Crystal; Symmetry; Functional; Result
Hf4O5N2; Cm; HSE06 hybrid DFT; formation enthalpy -2.92 eV/atom
Li2CrO3; Fddd; r2SCAN meta-GGA; "maximum local magnetic moment 1.64 Bohr magnetons; saturation magnetic polarisation J_s 0.00 T; lowest energy among non-FM spin configurations, referenced to FM -12 meV per magnetic atom"